First-principles data

Q: What does harmonic transition-state theory on optB88-vdW//rev-vdW-DF2 give for the loss of one O atom from adsorbed IrO(CH2CHCHCH2) to the Ir(100) surface, leaving Ir(CH2CHCHCH2)* and O* (remark: the same calculation in rev-vdW-DF2 missed its lab check on barriers)?
A: The log10 of the forward rate constant in s⁻¹ (200 °C) is 5.9, the log10 of the forward rate constant in s⁻¹ (300 °C) is 7.1, the log10 of the forward rate constant in s⁻¹ (400 °C) is 7.9 and the log10 of the backward rate constant in s⁻¹ (300 °C, per site at unit coverages) is 5.7.

Task: estimate the harmonic transition-state theory on RPBE//rev-vdW-DF2 result for cyclo[C(CH2O)CHCHCHCH]* + * → cyclo[C(CHO)CHCHCHCH]* + H* over Rh(100).
Answer: log10 of the forward rate constant in s⁻¹ (200 °C) 7.2, log10 of the forward rate constant in s⁻¹ (300 °C) 8.4, log10 of the forward rate constant in s⁻¹ (400 °C) 9.2 and log10 of the backward rate constant in s⁻¹ (300 °C, per site at unit coverages) 4.5

Task: estimate the harmonic transition-state theory on r²SCAN+rVV10//rev-vdW-DF2 result for hydrogen transfer from CH2C* to the Sc/Si-terminated ScSi(010) surface (c < a < b axis convention) to give CHC* and H* (remark: the same calculation in rev-vdW-DF2 missed its lab check on barriers).
Answer: log10 of the forward rate constant in s⁻¹ (200 °C) 3.8, log10 of the forward rate constant in s⁻¹ (300 °C) 5.4, log10 of the forward rate constant in s⁻¹ (400 °C) 6.5 and log10 of the backward rate constant in s⁻¹ (300 °C, per site at unit coverages) 5.7

Task: estimate the harmonic transition-state theory on r²SCAN+rVV10//rev-vdW-DF2 result for dissociation of adsorbed Pt(cyclo[CH2CH2CHCHCH2CHCHCH])(CH3)2 into Pt(CH3)2* and cyclo[CH2CH2CHCHCH2CHCHCH]* on Pt(111) (remark: the same calculation in rev-vdW-DF2 missed its lab check on barriers; an adsorbate's ring lies on the surface, and has nearly left its metal).
Answer: log10 of the forward rate constant in s⁻¹ (200 °C) 6.3, log10 of the forward rate constant in s⁻¹ (300 °C) 7.7 and log10 of the forward rate constant in s⁻¹ (400 °C) 8.6